## Li2ScTaSe4 in P2/m
PET-OMAD-S (machine-learned potential) results
shear modulus (Hill average): 34.94 GPa
Young's modulus (Hill average): 86.64 GPa

## MgZn₂O₃ in P3m1, #156, (101̄0)-plane biaxial strain: -0.75%
rigid-ion Morse (force field) results
energy relative to the unstrained cell: 0.566 meV/atom
mean in-plane stress, positive in tension: -1.028 GPa

## KNbO3 in Pm-3m
r2SCAN meta-GGA results
remark: doubtful: it includes the strain energy of another functional's geometry
energy relative to the R3m structure: 6.96 meV/atom

## MgZn₇S₆Se₂ in P3m1, #156
r2SCAN meta-GGA results
volume: 20.7 Å³ per atom